Relaxed structures from a DFT study of the gas-phase reaction RuO4 + Si(OH)(OSiH3)3 → RuO3(OSi(OSiH3)3)(OH); second reactant: a molecular model of a lone silanol, surface modeled: silica

They can include metastable forms and fragments. Learned potentials proposed many of the starting structures.

A free molecule (10 H, 8 O, 1 Ru and 4 Si atoms, triplet), relaxed in ωB97X-D3(BJ):
23
pbc="F F F"
Ru 1.788 0.79 1.748
O 2.418 2.478 1.267
H 2.32 2.528 0.299
O 0.212 0.021 2.131
O 3.006 -0.263 1.879
O 1.494 1.563 3.33
O 1.229 0.819 -0.067
Si -0.076 0.049 -0.714
O -1.433 0.812 -0.292
Si -1.962 1.916 0.808
H -2.911 2.825 0.121
H -0.811 2.702 1.323
H -2.646 1.227 1.927
O 0.11 0.096 -2.315
Si 0.415 -1.021 -3.487
H 0.455 -0.307 -4.785
H -0.66 -2.044 -3.506
H 1.72 -1.682 -3.235
O -0.103 -1.495 -0.226
Si -0.957 -2.519 0.741
H -0.059 -3.035 1.802
H -2.112 -1.812 1.344
H -1.438 -3.647 -0.094

A free molecule (10 H, 8 O, 1 Ru and 4 Si atoms, singlet), relaxed in ωB97X-D3(BJ):
23
pbc="F F F"
Ru 1.737 0.796 1.8
O 2.397 2.449 1.217
H 2.298 2.431 0.249
O 0.179 0.031 2.111
O 2.927 -0.294 1.94
O 1.627 1.662 3.331
O 1.215 0.767 -0.041
Si -0.094 0.031 -0.715
O -1.446 0.803 -0.29
Si -1.965 1.917 0.802
H -2.901 2.836 0.112
H -0.807 2.692 1.32
H -2.658 1.242 1.924
O 0.111 0.115 -2.314
Si 0.423 -0.98 -3.504
H 0.535 -0.234 -4.779
H -0.683 -1.967 -3.592
H 1.696 -1.691 -3.223
O -0.156 -1.527 -0.279
Si -0.938 -2.537 0.76
H 0.006 -2.978 1.814
H -2.101 -1.848 1.371
H -1.401 -3.715 -0.013
